MS0 gives cubic YbZn (Pm-3m) (on the lattice of YbPt) (remark: 4f levels left out) a calculated band gap of 0.00 eV.

GGA-PBEsol predicts that monoclinic Hg2PbBi5 (Cm) (+1.6% biaxial strain in the (010) plane) has a volume of 29.5 Å³/atom.

SCAN gives tetragonal Ti6MoWFe4 (I4/mmm) (remark: doubtful: it includes the strain energy of another functional's geometry) a formation energy of -0.22 eV/atom.

MACE-MPA-0 (machine-learned potential) predicts that rhombohedral Sc4RuPd2Zn (R-3m) has a volume of 17.8 Å³/atom.

PET-OMat-S (machine-learned potential) predicts that MgPt2Ga (Fm-3m) has a formation energy of -0.70 eV/atom.

LDA (VWN) predicts that tetragonal Hf2Nb5 (I4/mmm) has a density of states within about 0.2 eV of the Fermi level of 1.521 states/eV per atom.

SevenNet-l3i5 (machine-learned potential) predicts that monoclinic IrPd2NiSi4 (Pm) has a bulk modulus of 165 GPa.

MS0 gives monoclinic Ti4Si2SnPb (P2/m) a density of states within about 0.2 eV of the Fermi level of 0.578 states/eV per atom.

MS2 gives rhombohedral Y2FeCo3 (R-3m) a net magnetic moment of 0.78 μB/atom.

rMS-RPBEl predicts that tetragonal Ta2Mn3Al (P4/mmm) has a net magnetic moment of 0.28 μB/atom.

SG4 predicts that Pt3O4 (Pm-3n) (-1% uniaxial strain along [001]) has a volume of 12.3 Å³/atom.

GGA-PBEsol predicts that trigonal Au7Ag2 (P-31m) (remark: without LO-TO splitting) has a highest zone-center phonon frequency of 153 cm-1.